{"formula": "Ni₂ScLaSi₂", "case": "film, in (11-20) orientation,, about 8 Å thick (on the ordered crystal's own axes), with Y for the outermost La", "xc": "r2SCAN", "work function [eV]": 4.07}
{"formula": "tetragonal ZnRhSr", "sg": "No. 129", "case": "(100)-oriented surface, 9.0 Å film", "xc": "r²SCAN+rVV10+SOC", "work function [eV]": 3.11}
{"formula": "Cu₆La₂Sr", "case": "film, in (10-10) orientation,, about 13 Å thick ({11-20} on the underlying hexagonal axes), with Li for the outermost Cu", "xc": "r2SCAN", "remark": "doubtful", "work function [eV]": 3.25}
{"formula": "tetragonal Al₅Pd₂Zr", "sg": "No. 139", "case": "(100)-oriented surface, 6.1 Å film", "xc": "HSE06", "work function [eV]": 4.55}
{"formula": "tetragonal RuNb₂Ta₂", "sg": "No. 139", "case": "(001)-oriented surface, 16.3 Å film", "xc": "MVS", "work function [eV]": 4.03}
{"formula": "Ag9Cu", "sg": "Pmmm", "case": "(110) surface, 6.9 Å film", "xc": "LDA", "remark": "doubtful", "work function [eV]": 4.89}
{"formula": "CoAg", "sg": "P-3m1", "case": "(10-10) surface, 7.0 Å film", "xc": "PBEsol", "work function [eV]": 4.75}
{"formula": "rhombohedral Ni₂PtGe₄", "sg": "No. 166", "case": "(10-11)-oriented surface, 9.8 Å film", "xc": "LDA", "work function [eV]": 4.89}
{"formula": "tetragonal Zn₃Ca₂Sr", "sg": "No. 123", "case": "(101)-oriented surface, 10.5 Å film", "xc": "PBEsol", "work function [eV]": 2.97}
{"formula": "tetragonal Pt₂MnZr", "sg": "No. 139", "case": "(100)-oriented surface, 10.0 Å film", "xc": "HSE06", "work function [eV]": 4.12}
{"formula": "Nb6Mn5Ru", "sg": "Immm", "case": "(001) surface, 19.4 Å film", "xc": "PBEsol", "work function [eV]": 4.43}
{"formula": "cubic Nb", "sg": "No. 227", "case": "(111)-oriented surface, 6.6 Å film", "xc": "vdW-DF2", "work function [eV]": 4.70, "measured": "Nb (bcc, Im-3m): work function 4.36 eV (single crystal, (111) face)"}
{"formula": "Cu₄Mg₂Ca", "case": "film, in (100) orientation,, about 13 Å thick (on the ordered crystal's own axes), with Ag for the outermost Cu", "xc": "r2SCAN", "work function [eV]": 3.88}
{"formula": "L21 InAu₂Th", "case": "(110)-oriented surface, 7.5 Å film", "xc": "HSE06", "remark": "doubtful", "work function [eV]": 3.71}
{"formula": "Nb3Si2", "sg": "P4/mbm", "case": "(100) surface, 10.1 Å film", "xc": "r²SCAN+SOC", "work function [eV]": 4.28}
{"formula": "orthorhombic ScGe₂", "sg": "No. 63", "case": "(100)-oriented surface, 7.7 Å film", "xc": "PBEsol", "work function [eV]": 3.32}
{"formula": "orthorhombic W₂VGeSi₅", "sg": "No. 42", "case": "(100)-oriented surface, 6.8 Å film", "xc": "r2SCAN", "remark": "doubtful", "work function [eV]": 4.16}
{"formula": "tetragonal SnRu₂U₂", "sg": "No. 127", "case": "(100)-oriented surface, 3.7 Å film", "xc": "PBEsol+SOC", "work function [eV]": 3.26}
{"formula": "WRu5", "sg": "P-62m", "case": "(10-10) surface, 4.1 Å film", "xc": "HSE12s", "work function [eV]": 4.38}
{"formula": "Fe5CoNi4", "sg": "P4/mmm", "case": "(110) surface, 7.0 Å film", "xc": "r²SCAN+rVV10", "work function [eV]": 4.62}
{"formula": "Al₂Ba₃GeSi", "case": "film, in (100) orientation,, about 11 Å thick (on the ordered crystal's own axes), with Zn for the outermost Al", "xc": "PBEsol", "work function [eV]": 2.73}
{"formula": "orthorhombic Ru₆WTi₅", "sg": "No. 71", "case": "(001)-oriented surface, 6.5 Å film", "xc": "GAM", "work function [eV]": 4.28}
{"formula": "cubic SnCoIrSc", "sg": "No. 216", "case": "(110)-oriented surface, 8.9 Å film", "xc": "mTASK", "work function [eV]": 3.50}
{"formula": "monoclinic IrFe₂", "sg": "No. 12", "case": "(001)-oriented surface, 11.7 Å film", "xc": "HSE06", "work function [eV]": 4.58}